formula & symmetry & case & theory & result \\
\hline
NbF2Cl2 & P2/c & at 4.5 GPa & r²SCAN+rVV10 & density of electronic states g(E) within roughly 0.2 eV on either side of the Fermi level 0.902 states/eV per atom \\
Ge3Si & P-4m2, tetragonal & at a pressure of 4 GPa & PBEsol & lowest Γ-point phonon frequency excluding acoustic modes (imaginary reported as negative) 70.93 1/cm \\